First-principles data

With DFT-PBEsol, we obtain for tetragonal CoBa2HgO4 in P4/mmm (ε_[100] = +1.5%, uniaxial) a DOS near EF (about ±0.2 eV) of 0.361 states/eV per atom, a spin polarisation near the Fermi level of -53.71 %, a largest atomic spin magnetic moment of 1.629 Bohr magnetons, an E(ε) − E(0) of 1.137 meV per atom and a σ (uniaxial, tension positive) of 1.513 GPa.
Calculations on rhombohedral ordered Ge2.5Si0.5N4 in R-3m (ε_[1-100] = -3.6%, uniaxial) with DFT-PBEsol (remark: doubtful) yield a hole effective mass mh* harmonically averaged over directions of 0.782 m_0.
Calculations on rhombohedral WNi2CoO6 in R3 (at a pressure of 4 GPa) with PBEsol+U yield a net magnetic moment μ of 0.30 μB per atom.
With PET-OMAD-S (machine-learned potential), we obtain for trigonal ordered Si0.125Ge0.875 in P3m1 (ε_[0001] = -3%, uniaxial) a lowest q = 0 optical phonon frequency ν_opt (minus sign if imaginary) of 50.71 cm⁻¹.
Calculations on trigonal AlSc2N3 in P-3m1 with GW (G₀W₀@PBE) yield a theoretical E_gap of 1.39 eV.
With PET-OMat-S (machine-learned potential), we obtain for trigonal Ga2NP in P3m1 ((0001) biaxial strain, ε = -2%) a cell volume per atom of 15.6 Å^3/atom.
Calculations on orthorhombic Nb3TiN2 in Imm2 with AM05 yield a cell volume per atom of 13.1 Å^3/atom.
With SevenNet-l3i5 (machine-learned potential), we obtain for tetragonal WTiBa2O6 in P4/mmm (remark: without LO-TO splitting) a highest Γ-point phonon frequency of 568 cm⁻¹.